CdHgCl2Br2 (P21/m), P21/m order with 67% unlike pairs / LDA (remark: doubtful: it includes the strain energy of another functional's geometry) / relative energy vs. the P21/m ordering with 0% heteroatomic pairs 0.371 meV per atom